Calculated properties

* MnPd8Al2 [C2/m]: r²SCAN volume per atom 14.7 Å³ per atom
* Ba5Sr5In2 [C2/m]: r²SCAN volume per atom 51.1 Å³ per atom
* Rh10BP4 [R-3m]: r²SCAN volume per atom 13.5 Å³ per atom
* Mg4SiTe6 [Cc]: r2SCAN+rVV10 volume per atom 31.7 Å³ per atom
* PtCrRhO6 [P-31c]: r²SCAN volume per atom 10.0 Å³ per atom
* Ti2RhPt6 [C2/m]: r²SCAN volume per atom 15.0 Å³ per atom
* CaSn7 [Fm-3m]: r²SCAN volume per atom 27.0 Å³ per atom
* CaLaPdPt [F-43m]: r²SCAN volume per atom 22.9 Å³ per atom